Simulation summary

Task: estimate the TASK result for C on Si's site near the interface of nitrided SiO2 on the polar faces of 4H-SiC (6.4 Å into the 4H-SiC from interface 2, the C face, (000-1), of 4H-SiC against nitrided SiO2, at a site bonded to 4 C) (remark: one site in one model; shallow levels aren't counted).
Answer: lowest-energy charge state throughout the 4H-SiC gap 0.00 e